Calculated properties

r2SCAN run on (1 0 2) FeCuZn surface (P4/nmm) finished: WF = 4.32 eV
r2SCAN+rVV10 run on (1 1 1) Ag₃BiTe₄ surface (C2/m) finished: WF = 4.59 eV
r2SCAN run on (112̄0) ThMnCo₄ surface (P6̄m2) finished: WF = 3.87 eV
r2SCAN run on digenite (Cu₉S₅), (011̄5) slab finished: WF = 4.93 eV